Calculated properties

| Formula | Symmetry | Theory | Heat of formation [eV atom⁻¹] | observed |
|---|---|---|---|---|
| rock-salt LiBr | Fm-3m | revPBE | -1.5 | formation enthalpy = -83.7 kcal/mol, or -1.81 eV/atom (single crystal, 298 K) |
| wurtzite zinc(II) oxide | - | revTPSS | -1.4 | formation enthalpy = -351 kJ/mol, or -1.82 eV/atom (hexagonal, 298 K) |